{"compound": "BaCd2CTe", "space_group": "P3m1", "system": "Br substituting for Te, 1 in 6", "method": "PBE", "substitutional energy [eV]": -0.34}
{"compound": "tetragonal GaAl2Sb3", "space_group": "I-4m2, no. 119", "system": "Si_{Sb} center (next to 4 Al), 1 out of 15", "method": "PBE", "remark": "doubtful: it includes the strain energy of another functional's geometry", "substitutional energy [eV]": 1.10}